Computed values

[HSE06] Nb2O5 (Pnma): calculated smallest direct gap = 4.573 eV, median energy of the optical transitions = 8.745 eV [expt.: Nb2O5 (orthorhombic, Pbam): band gap = 3.5 eV]
[HSE06] Pd3Cu3Ga2 (Pmmm): elastic Debye temperature = 334.6 K
[HSE06] SrSn2Te3 (P-3m1): elastic Debye temperature = 213.1 K
[B3LYP] cadmium tin phosphide chalcopyrite: calculated band gap = 1.42 eV [expt.: band gap = 1.14 eV]